Calculated properties

1. tetragonal ZrNbGa (I4/mmm, No. 139), uniaxial [110] strain of +3%: PBEsol DOS within ~0.2 eV of E_F 0.838 states/eV per atom, E_strain 12.25 meV per atom, σ (uniaxial, tension positive) 7.198 GPa
2. cubic SrMn7O12: SevenNet-0 (machine-learned potential) volume 10.7 A^3/atom
3. monoclinic TlGeTe3 (P21/m, No. 11), at a pressure of 1.5 GPa: r2SCAN (remark: doubtful: the cells may differ in a second way, such as a distortion that only some of them made, so their differences needn't come from the stated change) DOS within ~0.2 eV of E_F 0.365 states/eV per atom
4. tetragonal Cs3O4F (I4/mmm, No. 139), at a pressure of 8 GPa: PBEsol DOS within ~0.2 eV of E_F 0.923 states/eV per atom
5. stannite Cu2HgSiTe4 (I-42m), +1% uniaxial strain along [100]: PBEsol volume 27.4 A^3/atom
6. rhombohedral Cd3SnSeTe3 (R3m, No. 160), lattice parameters set to Mg3SnSeTe3 values: r2SCAN DOS within ~0.2 eV of E_F 0.142 states/eV per atom
7. FeB-type ZrGe, -2.25% biaxial strain in (001), no Poisson relaxation: CHGNet 0.3.0 (machine-learned potential) E_strain 16.75 meV per atom, direction-averaged in-plane stress σ_ip (positive for tension) -7.321 GPa
8. Sc6SnTe4S (C2/m): OFR2 formation energy -1.26 eV/atom
9. tetragonal HfTiCu (P4/nmm, No. 129), (110) biaxial strain, ε = +1.5%: LDA DOS within ~0.2 eV of E_F 0.649 states/eV per atom
10. trigonal Ge3Sn4C5 (P3m1, No. 156): HSE06 (remark: doubtful: it includes the strain energy of another functional's geometry) formation energy 0.91 eV/atom
11. monoclinic Pb2BeSnTe4 (P2/m, No. 10): SevenNet-l3i5 (machine-learned potential) volume 30.9 A^3/atom
12. hexagonal CrS (P63/mmc, No. 194): HSE06 (remark: not the ground state) spin polarization around the Fermi energy 20.36 %, largest local magnetic moment (spin contribution) 3.221 μB; vs expt.: CrS (C2/c): ordered moment = 3.4 μB (for Cr, 77 K)